First-principles data

We ran r2SCAN on r2SCAN+rVV10 geometries on an F atom (bonded to Si, and to Hf of the surface) of intact adsorbed SiF2 on hydroxylated monoclinic HfO2(-111), with 2.3 terminal OH and 2.3 bridging OH per nm² (coverage 0.76 per nm²) and found that its Bader charge of F (ground state) is -0.86 e, its Bader charge of F (with the core hole, counting its charge) is -0.07 e and its adsorbate's gain of Bader electrons with the core hole (which overstates the charge transfer) is 0.23.